Calculated properties

V4Mo2Ru3 (P-3m1)
functional: DFT-r2SCAN
mean Bader basin volume (V): 9.8 Å³
mean Bader basin volume (Mo): 15.9 Å³
mean Bader basin volume (Ru): 17.8 Å³

Sc2MgRh (Immm)
functional: DFT-r2SCAN
mean Bader basin volume (Sc): 14.0 Å³
mean Bader basin volume (Mg): 8.4 Å³
mean Bader basin volume (Rh): 38.9 Å³

Ti4MoSe4 (I4/m)
functional: DFT-r2SCAN
mean Bader basin volume (Ti): 10.7 Å³
mean Bader basin volume (Mo): 17.6 Å³
mean Bader basin volume (Se): 25.4 Å³

monoclinic Nb$_{3}$VRu (C2/m, No. 12)
functional: DFT-r2SCAN
mean Bader basin volume (Nb): 16.2 Å³
mean Bader basin volume (V): 12.6 Å³
mean Bader basin volume (Ru): 19.6 Å³

monoclinic La$_{6}$As$_{3}$TeSe$_{2}$ (C2/m, No. 12)
functional: r²SCAN+rVV10
mean Bader basin volume (La): 23.5 Å³
mean Bader basin volume (As): 35.1 Å³
mean Bader basin volume (Te): 40.6 Å³
mean Bader basin volume (Se): 34.9 Å³

cubic Nb$_{6}$MoPt (Pm-3, No. 200)
functional: DFT-r2SCAN
mean Bader basin volume (Nb): 15.9 Å³
mean Bader basin volume (Mo): 20.6 Å³
mean Bader basin volume (Pt): 23.9 Å³

dhcp cobalt (P6$_{3}$/mmc, No. 194)
functional: DFT-r2SCAN
mean Bader basin volume (Co): 10.7 Å³

tetragonal GdBiV$_{2}$O$_{8}$ (I-4m2, No. 119)
functional: DFT-r2SCAN
mean Bader basin volume (Gd): 14.1 Å³
mean Bader basin volume (Bi): 16.0 Å³
mean Bader basin volume (V): 7.5 Å³
mean Bader basin volume (O): 15.4 Å³

orthorhombic BaCu$_{2}$ZrSe$_{4}$ (I222, No. 23)
functional: r²SCAN+rVV10
mean Bader basin volume (Ba): 28.0 Å³
mean Bader basin volume (Cu): 16.7 Å³
mean Bader basin volume (Zr): 15.3 Å³
mean Bader basin volume (Se): 33.3 Å³

monoclinic PbYAgS$_{3}$ (C2/m, No. 12)
functional: DFT-r2SCAN
mean Bader basin volume (Ag): 20.1 Å³
mean Bader basin volume (Pb): 24.1 Å³
mean Bader basin volume (Y): 14.4 Å³
mean Bader basin volume (S): 26.8 Å³

trigonal rubidium aluminum tungstate (P-3m1, No. 164)
functional: DFT-r2SCAN
mean Bader basin volume (Rb): 25.2 Å³
mean Bader basin volume (Al): 3.2 Å³
mean Bader basin volume (W): 12.1 Å³
mean Bader basin volume (O): 17.7 Å³

Pt2PdGa (Fmmm)
functional: DFT-r2SCAN
mean Bader basin volume (Pt): 17.3 Å³
mean Bader basin volume (Pd): 14.6 Å³
mean Bader basin volume (Ga): 10.3 Å³

Cu3O2(BO3) (P21/c)
functional: DFT-r2SCAN
mean Bader basin volume (Cu): 9.2 Å³
mean Bader basin volume (B): 1.6 Å³
mean Bader basin volume (O): 12.1 Å³

monoclinic Mg$_{3}$AgBi (P2$_{1}$/m, No. 11)
functional: DFT-r2SCAN
mean Bader basin volume (Mg): 8.7 Å³
mean Bader basin volume (Ag): 35.8 Å³
mean Bader basin volume (Bi): 55.4 Å³

monoclinic CsLaGeSe$_{4}$ (P2$_{1}$, No. 4)
functional: r²SCAN+rVV10
mean Bader basin volume (Cs): 39.1 Å³
mean Bader basin volume (La): 22.2 Å³
mean Bader basin volume (Ge): 14.7 Å³
mean Bader basin volume (Se): 36.8 Å³

hexagonal Mn$_{3}$Sn$_{2}$Ge (P6/mmm, No. 191)
functional: DFT-r2SCAN
mean Bader basin volume (Mn): 12.6 Å³
mean Bader basin volume (Sn): 23.6 Å³
mean Bader basin volume (Ge): 23.1 Å³

Ba2AgSn6 (P-3m1)
functional: DFT-r2SCAN
mean Bader basin volume (Ba): 28.3 Å³
mean Bader basin volume (Ag): 23.9 Å³
mean Bader basin volume (Sn): 31.1 Å³

orthorhombic La$_{3}$AlS$_{6}$ (Cmc2$_{1}$, No. 36)
functional: r²SCAN+rVV10
mean Bader basin volume (La): 21.2 Å³
mean Bader basin volume (Al): 5.4 Å³
mean Bader basin volume (S): 31.6 Å³

Mn3Fe4 (I4/mmm)
functional: DFT-r2SCAN
mean Bader basin volume (Mn): 12.5 Å³
mean Bader basin volume (Fe): 12.7 Å³

RuOCl2 (Immm)
functional: r²SCAN+rVV10
mean Bader basin volume (Ru): 12.0 Å³
mean Bader basin volume (O): 12.4 Å³
mean Bader basin volume (Cl): 24.1 Å³

monoclinic Cu$_{5}$O$_{2}$(SeO$_{3}$)$_{2}$Cl$_{2}$ (P2$_{1}$/c, No. 14)
functional: r²SCAN+U
mean Bader basin volume (Cu): 10.8 Å³
mean Bader basin volume (Se): 15.3 Å³
mean Bader basin volume (Cl): 27.3 Å³
mean Bader basin volume (O): 12.9 Å³

tetragonal LaNi$_{2}$GaP (P4/nmm, No. 129)
functional: DFT-r2SCAN
mean Bader basin volume (La): 19.7 Å³
mean Bader basin volume (Ni): 13.6 Å³
mean Bader basin volume (Ga): 16.0 Å³
mean Bader basin volume (P): 17.6 Å³

Ba2Zn3Ga5 (P-4m2)
functional: DFT-r2SCAN
mean Bader basin volume (Ba): 26.1 Å³
mean Bader basin volume (Zn): 20.0 Å³
mean Bader basin volume (Ga): 21.7 Å³

rhombohedral trinickel tetraselenide (R-3m, No. 166)
functional: r²SCAN+rVV10
mean Bader basin volume (Ni): 11.0 Å³
mean Bader basin volume (Se): 21.8 Å³